{"formula": "PbSi3C2Ge2", "sg": "P-4m2", "xc": "GFN1-xTB (tight binding)", "average DOS within approximately ±0.2 eV of the Fermi level [states/eV per atom]": 0.227}
{"formula": "V2CO", "sg": "P63/mmc", "case": "+3.6% shear strain between [0001] and [1-100]", "xc": "MS-B86bl", "average DOS within approximately ±0.2 eV of the Fermi level [states/eV per atom]": 0.549}
{"formula": "Ce2CN2O2", "sg": "P-3m1", "case": "using the Sm2CN2O2 cell parameters", "xc": "LDA+U", "average DOS within approximately ±0.2 eV of the Fermi level [states/eV per atom]": 1.958, "spin polarization ratio near the Fermi energy [%]": 85.65, "largest atomic spin magnetic moment [Bohr magnetons]": 0.772}
{"formula": "Zn2RhAl3", "sg": "R-3m", "case": "P = 10 GPa", "xc": "r2SCAN", "average DOS within approximately ±0.2 eV of the Fermi level [states/eV per atom]": 0.253, "Voigt–Reuss–Hill shear modulus [GPa]": 69.88, "VRH-averaged elastic modulus E [GPa]": 182.1, "C11 [GPa]": 232.2, "C12 [GPa]": 79.40, "C13 [GPa]": 123.2}
{"formula": "Au5Zn4Al", "sg": "P4/mmm", "case": "using the Pd5Zn4Al cell parameters", "xc": "optB88-vdW", "average DOS within approximately ±0.2 eV of the Fermi level [states/eV per atom]": 0.219}
{"formula": "SrIr2B2", "sg": "Fddd", "case": "under biaxial strain of +3% in the (001) plane", "xc": "LDA", "average DOS within approximately ±0.2 eV of the Fermi level [states/eV per atom]": 0.226}
{"formula": "La2Cu3ZnSn4", "sg": "P-4m2", "xc": "PBEsol", "average DOS within approximately ±0.2 eV of the Fermi level [states/eV per atom]": 0.291}
{"formula": "Ni3AgPb2Bi", "sg": "Cm", "xc": "TPSS", "average DOS within approximately ±0.2 eV of the Fermi level [states/eV per atom]": 0.593}
{"formula": "AgCo4Ni3", "sg": "P3m1", "case": "-1.5% biaxial strain in the (0001) plane", "xc": "HSE06", "remark": "doubtful: the run may have ended in a false, metastable or unconverged electronic or spin state", "average DOS within approximately ±0.2 eV of the Fermi level [states/eV per atom]": 0.251, "spin polarization ratio near the Fermi energy [%]": -17.44, "largest atomic spin magnetic moment [Bohr magnetons]": 2.147}
{"formula": "SnC", "sg": "P-4m2", "xc": "PBEsol", "average DOS within approximately ±0.2 eV of the Fermi level [states/eV per atom]": 0.348}
{"formula": "CrB-type TaB", "xc": "HSE06", "average DOS within approximately ±0.2 eV of the Fermi level [states/eV per atom]": 0.183, "⟨v_F⟩ [10⁵ m/s]": 7.574}
{"formula": "Zr4C2PSe", "sg": "P-6m2", "xc": "HSE06", "average DOS within approximately ±0.2 eV of the Fermi level [states/eV per atom]": 0.313, "Voigt–Reuss–Hill shear modulus [GPa]": 125.7, "VRH-averaged elastic modulus E [GPa]": 304.2, "C11 [GPa]": 313.7, "C12 [GPa]": 89.85, "C13 [GPa]": 105.0}
{"formula": "Mo2RhPt", "sg": "Cmmm", "case": "[100], [010] shear strain component = +2.25%", "xc": "LAK", "average DOS within approximately ±0.2 eV of the Fermi level [states/eV per atom]": 0.664, "⟨v_F⟩ [10⁵ m/s]": 5.007, "E_strained − E_unstrained [meV per atom]": 4.164, "shear component of the stress tensor [GPa]": 3.885}
{"formula": "Cd2SnCuS4", "sg": "Imm2", "xc": "LDA", "average DOS within approximately ±0.2 eV of the Fermi level [states/eV per atom]": 0.329}
{"formula": "MoCo4Al5", "sg": "P4/mmm", "xc": "r2SCAN+SOC", "remark": "doubtful: the cells may be in different spin or electronic states, so their differences needn't come from the stated change", "average DOS within approximately ±0.2 eV of the Fermi level [states/eV per atom]": 0.556}
{"formula": "Mn2CoIn", "sg": "F-43m", "xc": "MS-PBEl", "remark": "doubtful", "average DOS within approximately ±0.2 eV of the Fermi level [states/eV per atom]": 0.407, "⟨v_F⟩ [10⁵ m/s]": 2.627, "spin polarization ratio near the Fermi energy [%]": 49.48, "largest atomic spin magnetic moment [Bohr magnetons]": 3.476}